formula, system, theory, remark, change in the same atom's Si 2p binding energy on introducing the defect [eV]
nitrided SiO₂ film on a 4H-SiC(112̄0) substrate, "Si atom (bonded to 1 H at 1.48 Å, 1 N at 1.81 Å and 2 C at 1.82 to 1.92 Å; 5.7 Å from the defect's centre; 0.7 Å into the 4H-SiC from the interface) at interstitial H (charge -1; 2.4 Å into the amorphous SiO2 from the interface) in a stack", r2SCAN ΔSCF on HSE06 geometries, atoms' shifts narrowly missed their lab check; one small model of the interface; the frozen core made Si's shifts 12% too large in test molecules, -0.98